Calculated properties

Compound & Symmetry & Case & Method & Absorption edge at α = 10 μm⁻¹ [eV] & Reflectance at 589 nm [%] & Refractive index at 589 nm & Extinction coefficient κ (λ = 589 nm) & Refractive index at 193 nm & Extinction coefficient κ (λ = 193 nm) \\
\hline
Mg$_{2}$AlNbO$_{6}$ & Fm-3m, No. 225 & - & r2SCAN & 4.122 & 13.99 & 2.195 & 0.000 & 1.595 & 0.973 \\
LiSrSb & P6$_{3}$/mmc, No. 194 & - & mBJ & 2.267 & 33.56 & 3.738 & 0.237 & 0.890 & 1.884 \\
K$_{2}$OsZnC$_{6}$N$_{6}$ & Fm-3m, No. 225 & - & DD-r²SCANH & 6.923 & 6.559 & 1.688 & 0.000 & 2.180 & 0.000 \\
delafossite YCuO2 & R-3m & - & PBEsol & 2.844 & 18.82 & 2.532 & 0.000 & 1.787 & 0.734 \\
NaAgF$_{2}$ & P6$_{3}$/mmc, No. 194 & - & HSE06 & 6.071 & 4.846 & 1.565 & 0.000 & 1.893 & 0.290 \\
SrHfIrAl & F-43m, No. 216 & - & B3PW91 & 2.198 & 51.57 & 6.093 & 0.113 & 1.320 & 2.493 \\
Mg5CdO6 & P-6m2 & - & r2SCAN & 4.926 & 8.839 & 1.846 & 0.003 & 1.872 & 0.373 \\
SrHgF4 & P4/mmm & on the lattice of CaHgF4 & AK13 & 5.257 & 4.953 & 1.573 & 0.000 & 1.710 & 0.347 \\